Ta2Co2O7 in C2/m by r²SCAN+U => effective hole mass parallel to b 3.3 m0, hole effective mass at 2° from the c axis 9.2 m0, hole effective mass at 2° from the normal to the bc plane 17 m0
RhYO3 in Pnma by r2SCAN => effective hole mass parallel to b 1.7 m0, hole effective mass along the a axis 2.9 m0, effective mass of holes in the c direction 3.9 m0
calcium phosphide (Ca3P2) in P-3m1 by r²SCAN+rVV10 => effective hole mass parallel to the ab plane 2.0 m0, effective mass of holes in the c direction 0.31 m0
GaFr3O3 in C2/m by r²SCAN+rVV10 => hole effective mass at 12° from the normal to the ab plane 9.6 m0, effective hole mass parallel to b 15 m0, m_h* (12° from a) 19 m0
CrCl2F in Immm by r²SCAN+U+rVV10 => effective hole mass parallel to b 1.8 m0, hole effective mass along the a axis 3.0 m0, effective mass of holes in the c direction 3.8 m0
TlHF2 in I4/mcm by r2SCAN => effective hole mass parallel to the ab plane 0.95 m0, effective mass of holes in the c direction 1.9 m0
monoclinic perovskite bismuth manganite in C2/c by r²SCAN+U => hole effective mass at 31° from the c axis 0.56 m0, hole effective mass at 31° from the normal to the bc plane 1.3 m0, effective hole mass parallel to b 2.5 m0
CsN3S2O4 in P21/c by r2SCAN => hole effective mass at 10° from the c axis 5.5 m0, hole effective mass at 10° from the normal to the bc plane 13 m0
W2ZrBa2N6 in R-3m by r2SCAN => effective hole mass parallel to the ab plane 0.85 m0, effective mass of holes in the c direction 4.5 m0
Li4AlCr3O8 in P2/m by r²SCAN+U => m_h* (2° from a) 3.8 m0, hole effective mass at 2° from the normal to the ab plane 30 m0, effective hole mass parallel to b 32 m0
Yb2WO6 in P2/c by r2SCAN => hole effective mass at 9° from [10−1] 5.7 m0, effective hole mass parallel to b 16 m0, hole effective mass at 20° from the normal to the bc plane 23 m0
YScB2O6 in R-3 by r2SCAN => effective hole mass parallel to the ab plane 1.9 m0, effective mass of holes in the c direction 3.4 m0
SnHgRb2Se4 in I-42m by r²SCAN+rVV10 => effective hole mass parallel to the ab plane 1.4 m0, effective mass of holes in the c direction 1.3 m0
BiMg2CaP in P3m1 by r²SCAN+rVV10 => effective hole mass parallel to the ab plane 0.35 m0, effective mass of holes in the c direction 1.3 m0
PuMgBiO6 in P-31c by r2SCAN => effective hole mass parallel to the ab plane 4.2 m0, effective mass of holes in the c direction 1.0 m0
TaGaCdO5 in C2/c by r2SCAN => hole effective mass at 13° from the normal to the bc plane 1.9 m0, hole effective mass at 13° from the c axis 2.3 m0, effective hole mass parallel to b 10 m0
PaCuTlSe3 in Cmcm by r²SCAN+rVV10 => hole effective mass along the a axis 22 m0
V2TiMnO6 in P1 by r²SCAN+U => effective mass of holes at 25° to the ac-plane normal 3.7 m0, hole effective mass at 8° from the c axis 7.7 m0, hole effective mass at 15° from [11−1] 16 m0
Ca7H12At2 in P-6 by r2SCAN => effective hole mass parallel to the ab plane 2.4 m0, effective mass of holes in the c direction 1.0 m0
CeHBr2 in R3m by r²SCAN+rVV10 => effective hole mass parallel to the ab plane 34 m0
La2NH3 in C2/m by r2SCAN => effective hole mass parallel to b 1.2 m0, hole effective mass at 12° from the c axis 4.0 m0, hole effective mass at 12° from the normal to the bc plane 17 m0
GaIn2Cl3 in P-1 by r²SCAN+rVV10 => hole effective mass at 5° from [1−1−1] 0.22 m0, hole effective mass at 20° from the normal to the bc plane 0.41 m0, hole effective mass along [01−1] 1.7 m0
C9H9CrNO7 in Cc by r²SCAN+rVV10 => hole effective mass at 6° from the normal to the ab plane 21 m0, m_h* (6° from a) 25 m0
SnBi2BaS6 in R3 by r²SCAN+rVV10 => effective hole mass parallel to the ab plane 0.62 m0, effective mass of holes in the c direction 0.41 m0
Co2SiO4 in Imma by r²SCAN+U => effective mass of holes in the c direction 15 m0, hole effective mass along the a axis 20 m0
Al4BaTe7 in Pmn21 by r²SCAN+rVV10 => effective hole mass parallel to b 0.56 m0, hole effective mass along the a axis 4.3 m0, effective mass of holes in the c direction 6.4 m0
BiSF in P63mc by r2SCAN => effective hole mass parallel to the ab plane 1.3 m0, effective mass of holes in the c direction 0.49 m0
Bi6ZnO4(AsO4)4 in P1 by r2SCAN => hole effective mass at 20° from [111] 5.5 m0, hole effective mass at 12° from [1−11] 8.3 m0, hole effective mass at 18° from [10−1] 18 m0
MoYN3 in P21/m by r2SCAN => effective hole mass parallel to b 0.91 m0, hole effective mass at 17° from [101] 1.1 m0, hole effective mass at 3° from [10−1] 4.7 m0
BN2H7 in Pbcn by r²SCAN+rVV10 => hole effective mass along the a axis 4.1 m0, effective mass of holes in the c direction 8.6 m0, effective hole mass parallel to b 8.9 m0
PbLiSbS3 in P21/m by r2SCAN => m_h* (7° from a) 0.37 m0, effective hole mass parallel to b 0.47 m0, hole effective mass at 7° from the normal to the ab plane 1.5 m0
BaSb2S4 in Cmcm by r²SCAN+rVV10 => hole effective mass along the a axis 0.47 m0, effective mass of holes in the c direction 0.58 m0, effective hole mass parallel to b 0.73 m0